Computed values

| crystal | system | method | remark | result |
|---|---|---|---|---|
| isolated La⁰–Ir⁰ atom pair | state: lowest found, ratio: interaction energy / unscreened nuclear repulsion energy | scalar-relativistic r²SCAN | not checked against measurements | Coulomb screening function at an internuclear distance of 0.9 Å 0.00743; Coulomb screening function at an internuclear distance of 1 Å 0.00504 |
| an isolated pair of neutral F and Ni atoms | lowest electronic state found, the interaction energy over the bare nuclei's repulsion | scalar-relativistic r²SCAN | not checked against measurements | Coulomb screening function at an internuclear distance of 0.4 Å 0.107; Coulomb screening function at an internuclear distance of 0.45 Å 0.0832; Coulomb screening function at an internuclear distance of 0.5 Å 0.0654; Coulomb screening function at an internuclear distance of 0.6 Å 0.0419; Coulomb screening function at an internuclear distance of 0.7 Å 0.0279; Coulomb screening function at an internuclear distance of 0.8 Å 0.0189 |
| an isolated pair of neutral Ge and Ir atoms | lowest electronic state found, the interaction energy over the bare nuclei's repulsion | scalar-relativistic r²SCAN | not checked against measurements | Coulomb screening function at an internuclear distance of 0.8 Å 0.0111; Coulomb screening function at an internuclear distance of 0.9 Å 0.00763 |
| an isolated pair of neutral Fe and Tc atoms | lowest electronic state found, the interaction energy over the bare nuclei's repulsion | scalar-relativistic r²SCAN | not checked against measurements | Coulomb screening function at an internuclear distance of 0.6 Å 0.0368; Coulomb screening function at an internuclear distance of 0.7 Å 0.0231; Coulomb screening function at an internuclear distance of 0.8 Å 0.0146 |
| isolated V⁰–Nb⁰ atom pair | state: lowest found, ratio: interaction energy / unscreened nuclear repulsion energy | scalar-relativistic r²SCAN | not checked against measurements; r2SCAN's free V atom has a configuration that isn't the lowest in CCSD(T) | Coulomb screening function at an internuclear distance of 0.9 Å 0.0113; Coulomb screening function at an internuclear distance of 1 Å 0.00732; Coulomb screening function at an internuclear distance of 1.1 Å 0.00468; Coulomb screening function at an internuclear distance of 1.2 Å 0.00289; Coulomb screening function at an internuclear distance of 1.3 Å 0.00167; Coulomb screening function at an internuclear distance of 1.4 Å 0.000846 |
| isolated Zn⁰–Tc⁰ atom pair | state: lowest found, ratio: interaction energy / unscreened nuclear repulsion energy | scalar-relativistic r²SCAN | not checked against measurements | Coulomb screening function at an internuclear distance of 0.7 Å 0.0220; Coulomb screening function at an internuclear distance of 0.8 Å 0.0147; Coulomb screening function at an internuclear distance of 0.9 Å 0.0102 |
| isolated N⁰–P⁰ atom pair | state: lowest found, ratio: interaction energy / unscreened nuclear repulsion energy | scalar-relativistic r²SCAN | not checked against measurements | Coulomb screening function at an internuclear distance of 0.35 Å 0.174; Coulomb screening function at an internuclear distance of 0.4 Å 0.141; Coulomb screening function at an internuclear distance of 0.45 Å 0.115; Coulomb screening function at an internuclear distance of 0.5 Å 0.0954; Coulomb screening function at an internuclear distance of 0.6 Å 0.0686; Coulomb screening function at an internuclear distance of 0.7 Å 0.0512 |
| isolated Rb⁰–Mo⁰ atom pair | state: lowest found, ratio: interaction energy / unscreened nuclear repulsion energy | scalar-relativistic r²SCAN | not checked against measurements | Coulomb screening function at an internuclear distance of 0.8 Å 0.0172; Coulomb screening function at an internuclear distance of 0.9 Å 0.0124; Coulomb screening function at an internuclear distance of 1 Å 0.00893; Coulomb screening function at an internuclear distance of 1.1 Å 0.00642; Coulomb screening function at an internuclear distance of 1.2 Å 0.00463; Coulomb screening function at an internuclear distance of 1.3 Å 0.00334 |
| isolated Cr⁰–W⁰ atom pair | state: lowest found, ratio: interaction energy / unscreened nuclear repulsion energy | scalar-relativistic r²SCAN | not checked against measurements; lacks spin-orbit coupling, which matters here | Coulomb screening function at an internuclear distance of 1 Å 0.00472; Coulomb screening function at an internuclear distance of 1.1 Å 0.00298; Coulomb screening function at an internuclear distance of 1.2 Å 0.00182; Coulomb screening function at an internuclear distance of 1.3 Å 0.00104; Coulomb screening function at an internuclear distance of 1.4 Å 0.000540; Coulomb screening function at an internuclear distance of 1.5 Å 0.000231 |
| isolated Sr⁰–Os⁰ atom pair | state: lowest found, ratio: interaction energy / unscreened nuclear repulsion energy | scalar-relativistic r²SCAN | not checked against measurements | Coulomb screening function at an internuclear distance of 0.8 Å 0.0117; Coulomb screening function at an internuclear distance of 0.9 Å 0.00799; Coulomb screening function at an internuclear distance of 1 Å 0.00543 |
| isolated Ba⁰–Hf⁰ atom pair | state: lowest found, ratio: interaction energy / unscreened nuclear repulsion energy | scalar-relativistic r²SCAN | not checked against measurements | Coulomb screening function at an internuclear distance of 0.4 Å 0.0587; Coulomb screening function at an internuclear distance of 0.45 Å 0.0455; Coulomb screening function at an internuclear distance of 0.5 Å 0.0361; Coulomb screening function at an internuclear distance of 0.6 Å 0.0236; Coulomb screening function at an internuclear distance of 0.7 Å 0.0157; Coulomb screening function at an internuclear distance of 0.8 Å 0.0106 |
| an isolated pair of neutral B and Cs atoms | lowest electronic state found, the interaction energy over the bare nuclei's repulsion | scalar-relativistic r²SCAN | not checked against measurements; the basis may hold a barely bound electron too tightly | Coulomb screening function at an internuclear distance of 0.15 Å 0.342; Coulomb screening function at an internuclear distance of 0.45 Å 0.0931 |
| an isolated pair of neutral He atoms | lowest electronic state found, the interaction energy over the bare nuclei's repulsion | scalar-relativistic r²SCAN | this method missed its lab check on noble gases' repulsion below 80 eV | Coulomb screening function at an internuclear distance of 0.6 Å 0.194; Coulomb screening function at an internuclear distance of 0.7 Å 0.156; Coulomb screening function at an internuclear distance of 0.8 Å 0.122; Coulomb screening function at an internuclear distance of 0.9 Å 0.0932; Coulomb screening function at an internuclear distance of 1 Å 0.0700; Coulomb screening function at an internuclear distance of 1.1 Å 0.0518 |
| isolated Ti⁰–Rh⁰ atom pair | state: lowest found, ratio: interaction energy / unscreened nuclear repulsion energy | scalar-relativistic r²SCAN | not checked against measurements; r2SCAN's free Ti atom has a configuration that isn't the lowest in CCSD(T) | Coulomb screening function at an internuclear distance of 1.5 Å 0.000206; Coulomb screening function at an internuclear distance of 1.6 Å -0.000160; Coulomb screening function at an internuclear distance of 1.8 Å -0.000525 |
| isolated system of two neutral iridium atoms | state: lowest found, ratio: interaction energy / unscreened nuclear repulsion energy | scalar-relativistic r²SCAN | not checked against measurements | Coulomb screening function at an internuclear distance of 1 Å 0.00360 |
| isolated B⁰–Fe⁰ atom pair | state: lowest found, ratio: interaction energy / unscreened nuclear repulsion energy | scalar-relativistic r²SCAN | not checked against measurements | Coulomb screening function at an internuclear distance of 1.4 Å -0.00103; Coulomb screening function at an internuclear distance of 1.5 Å -0.00185 |
| isolated Mg⁰–Ti⁰ atom pair | state: lowest found, ratio: interaction energy / unscreened nuclear repulsion energy | scalar-relativistic r²SCAN | not checked against measurements; r2SCAN's free Ti atom has a configuration that isn't the lowest in CCSD(T) | Coulomb screening function at an internuclear distance of 2.4 Å -3.47e-05; Coulomb screening function at an internuclear distance of 2.6 Å -0.000277 |
| isolated Ar⁰–Sr⁰ atom pair | state: lowest found, ratio: interaction energy / unscreened nuclear repulsion energy | scalar-relativistic r²SCAN | not checked against measurements | Coulomb screening function at an internuclear distance of 0.25 Å 0.191; Coulomb screening function at an internuclear distance of 0.3 Å 0.150; Coulomb screening function at an internuclear distance of 0.35 Å 0.122; Coulomb screening function at an internuclear distance of 0.4 Å 0.100; Coulomb screening function at an internuclear distance of 0.45 Å 0.0806; Coulomb screening function at an internuclear distance of 0.5 Å 0.0652 |
| isolated Ag⁰–In⁰ atom pair | state: lowest found, ratio: interaction energy / unscreened nuclear repulsion energy | scalar-relativistic r²SCAN | not checked against measurements | Coulomb screening function at an internuclear distance of 0.35 Å 0.0932; Coulomb screening function at an internuclear distance of 0.4 Å 0.0735; Coulomb screening function at an internuclear distance of 0.45 Å 0.0597; Coulomb screening function at an internuclear distance of 0.5 Å 0.0494; Coulomb screening function at an internuclear distance of 0.6 Å 0.0338; Coulomb screening function at an internuclear distance of 0.7 Å 0.0226 |
| isolated Pd⁰–Ag⁰ atom pair | state: lowest found, ratio: interaction energy / unscreened nuclear repulsion energy | scalar-relativistic r²SCAN | not checked against measurements | Coulomb screening function at an internuclear distance of 2.4 Å -0.000109 |
| isolated Na⁰–Ar⁰ atom pair | state: lowest found, ratio: interaction energy / unscreened nuclear repulsion energy | scalar-relativistic r²SCAN | not checked against measurements | Coulomb screening function at an internuclear distance of 0.125 Å 0.442; Coulomb screening function at an internuclear distance of 0.15 Å 0.389; Coulomb screening function at an internuclear distance of 0.2 Å 0.303; Coulomb screening function at an internuclear distance of 0.25 Å 0.238; Coulomb screening function at an internuclear distance of 0.3 Å 0.191; Coulomb screening function at an internuclear distance of 0.35 Å 0.159 |
| isolated Br⁰–Ba⁰ atom pair | state: lowest found, ratio: interaction energy / unscreened nuclear repulsion energy | scalar-relativistic r²SCAN | not checked against measurements | Coulomb screening function at an internuclear distance of 0.7 Å 0.0236; Coulomb screening function at an internuclear distance of 0.8 Å 0.0164; Coulomb screening function at an internuclear distance of 0.9 Å 0.0117; Coulomb screening function at an internuclear distance of 1 Å 0.00867; Coulomb screening function at an internuclear distance of 1.1 Å 0.00653; Coulomb screening function at an internuclear distance of 1.2 Å 0.00493 |
| isolated S⁰–Cr⁰ atom pair | state: lowest found, ratio: interaction energy / unscreened nuclear repulsion energy | scalar-relativistic r²SCAN | not checked against measurements | Coulomb screening function at an internuclear distance of 1.1 Å 0.00810; Coulomb screening function at an internuclear distance of 1.2 Å 0.00559; Coulomb screening function at an internuclear distance of 1.3 Å 0.00363; Coulomb screening function at an internuclear distance of 1.4 Å 0.00218; Coulomb screening function at an internuclear distance of 1.5 Å 0.00106; Coulomb screening function at an internuclear distance of 1.6 Å 0.000226 |
| isolated Ge⁰–Au⁰ atom pair | state: lowest found, ratio: interaction energy / unscreened nuclear repulsion energy | scalar-relativistic r²SCAN | not checked against measurements | Coulomb screening function at an internuclear distance of 0.35 Å 0.0838; Coulomb screening function at an internuclear distance of 0.4 Å 0.0657; Coulomb screening function at an internuclear distance of 0.45 Å 0.0522; Coulomb screening function at an internuclear distance of 0.5 Å 0.0415; Coulomb screening function at an internuclear distance of 0.6 Å 0.0261; Coulomb screening function at an internuclear distance of 0.7 Å 0.0170 |
| an isolated pair of neutral O and Ru atoms | lowest electronic state found, the interaction energy over the bare nuclei's repulsion | scalar-relativistic r²SCAN | not checked against measurements | Coulomb screening function at an internuclear distance of 0.15 Å 0.340; Coulomb screening function at an internuclear distance of 0.2 Å 0.266; Coulomb screening function at an internuclear distance of 0.25 Å 0.207; Coulomb screening function at an internuclear distance of 0.3 Å 0.162; Coulomb screening function at an internuclear distance of 0.35 Å 0.128; Coulomb screening function at an internuclear distance of 0.4 Å 0.104 |
| isolated Ti⁰–Os⁰ atom pair | state: lowest found, ratio: interaction energy / unscreened nuclear repulsion energy | scalar-relativistic r²SCAN | not checked against measurements | Coulomb screening function at an internuclear distance of 0.3 Å 0.117; Coulomb screening function at an internuclear distance of 0.35 Å 0.0910; Coulomb screening function at an internuclear distance of 0.4 Å 0.0711; Coulomb screening function at an internuclear distance of 0.45 Å 0.0560; Coulomb screening function at an internuclear distance of 0.5 Å 0.0446; Coulomb screening function at an internuclear distance of 0.6 Å 0.0293 |
| isolated F⁰–Ir⁰ atom pair | state: lowest found, ratio: interaction energy / unscreened nuclear repulsion energy | scalar-relativistic r²SCAN | not checked against measurements; lacks spin-orbit coupling, which matters here | Coulomb screening function at an internuclear distance of 0.8 Å 0.0141; Coulomb screening function at an internuclear distance of 0.9 Å 0.00934; Coulomb screening function at an internuclear distance of 1 Å 0.00608; Coulomb screening function at an internuclear distance of 1.1 Å 0.00377; Coulomb screening function at an internuclear distance of 1.2 Å 0.00213; Coulomb screening function at an internuclear distance of 1.3 Å 0.00101 |
| isolated Rb⁰–La⁰ atom pair | state: lowest found, ratio: interaction energy / unscreened nuclear repulsion energy | scalar-relativistic r²SCAN | not checked against measurements; r2SCAN's free La atom has a configuration that isn't the lowest in CCSD(T) | Coulomb screening function at an internuclear distance of 1.8 Å 0.000975; Coulomb screening function at an internuclear distance of 2 Å 0.000560; Coulomb screening function at an internuclear distance of 2.2 Å 0.000304; Coulomb screening function at an internuclear distance of 2.4 Å 0.000154; Coulomb screening function at an internuclear distance of 2.6 Å 6.94e-05; Coulomb screening function at an internuclear distance of 2.8 Å 1.91e-05 |
| isolated Al⁰–K⁰ atom pair | state: lowest found, ratio: interaction energy / unscreened nuclear repulsion energy | scalar-relativistic r²SCAN | not checked against measurements | Coulomb screening function at an internuclear distance of 0.4 Å 0.131; Coulomb screening function at an internuclear distance of 0.45 Å 0.107; Coulomb screening function at an internuclear distance of 0.5 Å 0.0877; Coulomb screening function at an internuclear distance of 0.6 Å 0.0617; Coulomb screening function at an internuclear distance of 0.7 Å 0.0460; Coulomb screening function at an internuclear distance of 0.8 Å 0.0359 |
| isolated Ca⁰–Tl⁰ atom pair | state: lowest found, ratio: interaction energy / unscreened nuclear repulsion energy | scalar-relativistic r²SCAN | not checked against measurements; lacks spin-orbit coupling, which matters here | Coulomb screening function at an internuclear distance of 2.8 Å -6.15e-05 |
| isolated V⁰–In⁰ atom pair | state: lowest found, ratio: interaction energy / unscreened nuclear repulsion energy | scalar-relativistic r²SCAN | not checked against measurements | Coulomb screening function at an internuclear distance of 0.6 Å 0.0383; Coulomb screening function at an internuclear distance of 0.7 Å 0.0254; Coulomb screening function at an internuclear distance of 0.8 Å 0.0175; Coulomb screening function at an internuclear distance of 0.9 Å 0.0125 |
| an isolated pair of neutral Cu and Lu atoms | lowest electronic state found, the interaction energy over the bare nuclei's repulsion | scalar-relativistic r²SCAN | not checked against measurements | Coulomb screening function at an internuclear distance of 0.8 Å 0.0107; Coulomb screening function at an internuclear distance of 0.9 Å 0.00699; Coulomb screening function at an internuclear distance of 1 Å 0.00466; Coulomb screening function at an internuclear distance of 1.1 Å 0.00313; Coulomb screening function at an internuclear distance of 1.2 Å 0.00208; Coulomb screening function at an internuclear distance of 1.3 Å 0.00138 |